DFT results

Crystal & Space group & Functional & Result \\
\hline
ordered Hg₀.₂₅Mg₀.₇₅S₀.₇₅Te₀.₂₅ & P3m1 & HSEsol & calculated minimum direct band gap 0.844 eV \\
Mg₂NiAl & P6₃/mmc & HSE06 & electronic DOS in a window of about ±0.2 eV centered on the Fermi energy 0.261 states/eV per atom \\